Computed values

| formula | symmetry | system | theory | result | lab value |
|---|---|---|---|---|---|
| NbZrN₂ | P-6m2, hexagonal | - | PBEsol | product of resistivity and electron mean free path along the c direction 8.097 10⁻¹⁶ Ω m² | - |
| Al2O3 | R-3 | +1.6% biaxial strain in the (0001) plane, other dimensions held | PBE0@PBE | calculated band gap 7.86 eV | unstrained Al2O3 (phase not stated): band gap 8.8 eV (direct) |
| HfCo₆Ge₆ | P6/mmm, hexagonal | - | PBE | E_f -0.30 eV atom⁻¹ | - |
| Ru5Pt3 | P-6m2 | +2.4% biaxial strain in the (0001) plane, other dimensions held | PBEsol | mean density of states in a window of roughly ±0.2 eV centred on EF 1.175 states/eV per atom; E(ε) − E(0) 34.11 meV atom⁻¹; average in-plane normal stress (+ tensile, − compressive) 15.60 GPa | - |
| TiWAl | P-6m2 | at 5 GPa | EAM (force field) | volume per atom 17.2 Å³/atom | - |
| LiAgTa₂O₆ | R32, rhombohedral | -1.5% biaxial strain in the (0001) plane | PET-OMat-S (machine-learned potential) | volume per atom 11.6 Å³/atom | - |
| HfZrS₄ | P-4m2, tetragonal | - | GLLB-SC | average electron effective mass 0.53 m_0 | - |
| CoSi₂ | I4/mmm, tetragonal | - | GFN1-xTB (tight binding) | B0 149 GPa | CoSi2 (Fm-3m): bulk modulus 158 GPa (298 K, 660 Å film on Si(100), from fitted C11 and C12, Brillouin scattering) |